{"formula": "freestanding (100)-oriented HfO2 thin film 2 cation layers thick, cut from the ferroelectric orthorhombic Pca2_1 phase", "case": "c as the polar axis, unpassivated", "xc": "r2SCAN+rVV10", "remark": "not checked against measurements", "bulk energy of the parent phase with respect to monoclinic P21/c bulk [meV per cation]": 44.8}
{"formula": "a free-standing (211) film of 2 cation layers cut from antipolar orthorhombic (Pbca) ZrO2", "case": "indexed on a 10.1 × 5.3 × 5.1 Å cell, bare", "xc": "LDA on r2SCAN+rVV10 geometries", "remark": "not checked against measurements", "bulk energy of the parent phase with respect to monoclinic P21/c bulk [meV per cation]": 26.4}
{"formula": "slab model of the tetragonal Hf0.5Zr0.5O2 (110) surface (P42/nmc, free-standing, 4 cation layers)", "case": "indexed on a 3.6 × 3.6 × 5.2 Å cell, Hf and Zr in alternate planes, in-plane lattice relaxed, with areas as cut, bare, held to its symmetry", "xc": "r2SCAN on r2SCAN+rVV10 geometries", "remark": "not checked against measurements", "bulk energy of the parent phase with respect to monoclinic P21/c bulk [meV per cation]": 114.1}